DFT results

When a slab model of the orthorhombic Pca21 Hf₀.₅Zr₀.₅O₂ (011) surface (free-standing, 8 cation layers) (c as the polar axis, Hf layers alternating with Zr layers, 37 Å² surface cell with 2 H⁺ bound to the negative side and 2 OH⁻ to the positive side) is calculated with r2SCAN+rVV10 (remark: not checked against measurements), the mean bond length of O bound to 2 cations (at the polarization's negative face) is 2.04 Å, the mean Bader charge of O bound to 2 cations (at the polarization's negative face) is -1.30 e, the mean bond length of O bound to 3 cations (at the polarization's negative face) is 2.14 Å, the mean Bader charge of O bound to 3 cations (at the polarization's negative face) is -1.32 e, the mean bond length of OH bound to 2 cations (at the polarization's negative face) is 2.21 Å and the mean Bader charge of OH bound to 2 cations (at the polarization's negative face) is -0.73 e.
We ran r2SCAN+rVV10 on a slab model of the orthorhombic Pca21 ZrO₂ (111) surface (free-standing, 5 cation layers) (polarization axis c, +1.5% applied biaxial strain, adsorbate-free) (remark: not checked against measurements) and found that its mean bond length of O bound to 2 cations (at the polarization's negative face) is 2.01 Å, its mean Bader charge of O bound to 2 cations (at the polarization's negative face) is -1.26 e, its mean bond length of O bound to 3 cations (at the polarization's negative face) is 2.17 Å, its mean Bader charge of O bound to 3 cations (at the polarization's negative face) is -1.34 e, its mean bond length of O bound to 4 cations (at the polarization's negative face) is 2.22 Å and its mean Bader charge of O bound to 4 cations (at the polarization's negative face) is -1.34 e.
When a free-standing (100) film of 8 cation layers cut from monoclinic (P21/c) HfO2 (bare) is calculated with r2SCAN+rVV10 (remark: not checked against measurements), the mean bond length of O bound to 2 cations (at the surface) is 1.97 Å, the mean Bader charge of O bound to 2 cations (at the surface) is -1.21 e, the mean bond length of O bound to 4 cations (at the surface) is 2.23 Å and the mean Bader charge of O bound to 4 cations (at the surface) is -1.38 e.